Simulation summary

When rhombohedral In₃YTe₄ (space group R3̄m) is calculated with r2SCAN+rVV10, the N(EF) with SOC is 0.21 per eV per atom.
We ran r2SCAN on Ti2RhPtCu2Al2 (space group P-4m2) and found that its N(EF) with SOC is 0.68 per eV per atom and its cohesive energy with SOC is 5.05 eV per atom.
When tetragonal BiZr₂Sb₂ (space group P4/mbm) is calculated with r2SCAN, the N(EF) with SOC is 0.58 per eV per atom.
We ran r2SCAN on tetragonal AuMgLaGe₂ (space group I4̄m2) and found that its N(EF) with SOC is 0.49 per eV per atom.
When orthorhombic Hf₂As (space group Pnma) is calculated with r2SCAN, the N(EF) with SOC is 0.50 per eV per atom.
When C14 Os₂La is calculated with r2SCAN, the N(EF) with SOC is 0.94 per eV per atom and the cohesive energy with SOC is 6.56 eV per atom.
We ran r2SCAN on orthorhombic Al₃Cu₂PdZr₂Hf (space group Amm2) and found that its N(EF) with SOC is 0.41 per eV per atom.
We ran r2SCAN on Sr3Au2In3 (space group Cmcm) and found that its N(EF) with SOC is 0.64 per eV per atom.
When monoclinic SnHg₃Ba₂ (space group Cm) is calculated with r2SCAN, the N(EF) with SOC is 0.43 per eV per atom.
When Pd5PtSn2 (space group Pbam) is calculated with r2SCAN, the N(EF) with SOC is 0.24 per eV per atom.
When rhombohedral Zn₂AuCu₂Ti₂ (space group R3̄m) is calculated with r2SCAN, the N(EF) with SOC is 0.33 per eV per atom.
When orthorhombic Sn₂In₃Mg₃ (space group Pmmm) is calculated with r2SCAN, the N(EF) with SOC is 0.39 per eV per atom.
We ran r2SCAN on trigonal Zn₂Au₂Ca₃As₄ (space group P3̄m1) and found that its N(EF) with SOC is 0.04 per eV per atom.
When tetragonal PdIrBa₂Ge (space group P4/nmm) is calculated with r2SCAN, the N(EF) with SOC is 0.33 per eV per atom.
When monoclinic Al₇Au₄Sc₃ (space group C2/m) is calculated with r2SCAN, the N(EF) with SOC is 0.32 per eV per atom.
We ran r2SCAN+rVV10 on monoclinic YSb₂ (space group C2/m) and found that its N(EF) with SOC is 0.27 per eV per atom.